Calculated properties

Ni2CuGa (I4/mmm, No. 139) by DFT-LDA (remark: doubtful: it includes the strain energy of another functional's geometry) → heat of formation -0.31 eV/atom
Zr3S2Se2Te2 (C2/m) by rVV10 → heat of formation -1.27 eV/atom